We ran Vashishta (force field) on zinc-blende SiC ([110] axis strained by +1.5%, remaining dimensions unchanged) and found that its ΔE vs. the undeformed cell is 2.837 meV atom⁻¹ and its σ_uniaxial (tensile > 0) is 5.757 GPa.

When Mg2Cd2Se3Te in P3m1 (+3.6% (0001) biaxial strain) is calculated with r²SCAN, the ΔE vs. the undeformed cell is 17.46 meV atom⁻¹ and the average in-plane stress (tensile positive) is 2.551 GPa.

We ran GGA-PBE on Na2TaNbO6 in R3 (+0.75% uniaxial strain along [0001]) and found that its ΔE vs. the undeformed cell is 0.357 meV atom⁻¹ and its σ_uniaxial (tensile > 0) is 1.235 GPa.

When In6As3SbP2 in P31m (uniaxially strained by -1% along [0001]) is calculated with GGA-PBEsol, the ΔE vs. the undeformed cell is 0.835 meV atom⁻¹ and the σ_uniaxial (tensile > 0) is -0.935 GPa.